Calculations on V on Nb's site in InNbO4 (P2/c) with hybrid DFT (HSE06) yield a full width at half maximum of the emission band at 300 K for hole capture at charge -1 of 0.68 eV.
Calculations on GaZn5Zr6(011) (Immm) (a half-occupied layer of Zn termination above Zr, Zn, Zr, Zn, Zr and Ga) with DFT (r2SCAN) yield a mean in-plane tensile surface stress of 1.6 N/m.
Calculations on H at an interstitial site in bromellite (BeO) with r2SCAN with HSE06 band edges yield a zero-phonon energy for hole capture at a centre of charge -1 of 4.93 eV, a relaxation energy for hole capture in charge state -1 of 2.25 eV, an average phonon energy for hole capture in charge state -1 of 101 meV, a lower bound to the Huang-Rhys S factor for hole capture at a centre in charge state -1 of 22.2, a crossing-point barrier for nonradiative multiphonon hole capture by the center in charge state -1 of 0.80 eV and a vertical emission energy for radiative hole capture by the -1 state of 2.68 eV.
Calculations on Ga4Pt2Sc3(31-3) (C2/m) (Ga4Pt2Sc3 termination above Ga4Pt2Sc3) with DFT (r2SCAN) yield a mean in-plane tensile surface stress of 1.8 N/m.
Calculations on the F vacancy in Al6NaRb2F21 (C2) (4c lattice site at (0.14, 0.72, 0.12) in reduced coordinates) with r2SCAN with HSE06 band edges (remark: By its imaginary polar vibration the perfect crystal would distort at 0 K, and these numbers are for the undistorted form) yield a zero-phonon energy for hole capture at a centre of charge 0 of 7.28 eV, a relaxation energy for hole capture in charge state 0 of 2.45 eV, an average phonon energy for hole capture in charge state 0 of 55 meV, a lower bound to the Huang-Rhys S factor for hole capture at a centre in charge state 0 of 44.7, a crossing-point barrier for nonradiative multiphonon hole capture by the center in charge state 0 of 2.38 eV and a vertical emission energy for radiative hole capture by the 0 state of 4.83 eV.
With r2SCAN+rVV10 with HSE06 band edges, we obtain for F vacancy in Ca2BiF (P21/c) a (+/0) CTL above the VBM of 0.51 eV and a (+/0) CTL below the CBM of 1.05 eV.
With DFT (r2SCAN), we obtain for GaFe6Mn(10-11) (P-6m2) (a half-occupied layer of Fe termination above 2 Fe and FeGa and, on the other side, a half-occupied layer of Fe termination above MnFe) a γ_avg of 2.17 J m-2 and a mean surface stress (f_xx + f_yy)/2 (tension positive) of 0.8 N/m.
Calculations on the Ti vacancy in SnPt2Ti2Si (Pm) (Wyckoff position 1b at (0.63, 0.5, 0.88)) with DD-RSH-CAM yield a (2+/+) CTL above the VBM of 0.16 eV, a (2+/+) CTL below the CBM of 1.06 eV, a (+/0) CTL above the VBM of 0.24 eV, a (+/0) CTL below the CBM of 0.98 eV, a (0/-) CTL above the VBM of 0.33 eV and a (0/-) CTL below the CBM of 0.89 eV.